Q: What does LAK give for ordered Al0.25In0.75P0.25As0.75 in Pm (P = 4.5 GPa)?
A: The calculated direct gap E_g,dir is 1.519 eV.

Q: What does WC give for HfSi3O8 in C2/m?
A: The calculated direct gap E_g,dir is 3.376 eV.

Q: What does HSEsol give for BiPb2InO6 in Fm-3m?
A: The calculated direct gap E_g,dir is 0.902 eV.

Q: What does HSE06@PBE give for ordered In0.5Al0.5P0.5Sb0.5 in Pmm2?
A: The calculated direct gap E_g,dir is 0.842 eV.

Q: What does HSE give for ordered Mg0.5Zn0.5S0.5Se0.5 in R3m?
A: The calculated direct gap E_g,dir is 2.014 eV.

Q: What does LDA give for PbSiP2 in R3m (remark: doubtful: the gap is so narrow that the bands may be crossed or inverted)?
A: The calculated direct gap E_g,dir is 0.887 eV.

Q: What does HSE06@PBE give for ordered AlTe0.375Se0.375S0.25 in P3m1 (lattice parameters set to Ga8Te3Se3S2 values)?
A: The calculated direct gap E_g,dir is 1.766 eV.

Task: estimate the optB88-vdW result for In2Ga2P3As in R3m (remark: doubtful: the gap is so narrow that the bands may be crossed or inverted).
Answer: calculated direct gap E_g,dir 0.108 eV